## Mn2Ni9Bi [P4/mmm, no. 123]
r2SCAN results
number of electrons in occupied 6p states per Bi atom: 3.6
occupied Bi 6p band center relative to the Fermi level: -5.07 eV

## Y3CoSi2 [Pnma]
r2SCAN results
number of electrons in occupied 4d states per Y atom: 2.1
occupied Y 4d band center relative to the Fermi level: -1.95 eV
number of electrons in occupied 3d states per Co atom: 7.9
occupied Co 3d band center relative to the Fermi level: -1.80 eV
number of electrons in occupied 3p states per Si atom: 3.2
occupied Si 3p band center relative to the Fermi level: -2.24 eV

## Cs2PbMgI6 [Fm-3m, no. 225]
r2SCAN+rVV10 results
number of electrons in occupied 5p states per Cs atom: 6.0
DOS-weighted average of E − E_VBM over occupied Cs 5p states: -7.50 eV
number of electrons in occupied 6s states per Pb atom: 2.0
DOS-weighted average of E − E_VBM over occupied Pb 6s states: -6.71 eV
number of electrons in occupied 6p states per Pb atom: 1.6
number of electrons in occupied 5p states per I atom: 5.6

## C11H14O2S [P21, no. 4]
r2SCAN+rVV10 results
number of electrons in occupied 2p states per C atom: 2.9
DOS-weighted average of E − E_VBM over occupied C 2p states: -4.70 eV
number of electrons in occupied 1s states per H atom: 0.7
DOS-weighted average of E − E_VBM over occupied H 1s states: -5.27 eV
number of electrons in occupied 2p states per O atom: 4.6
DOS-weighted average of E − E_VBM over occupied O 2p states: -3.04 eV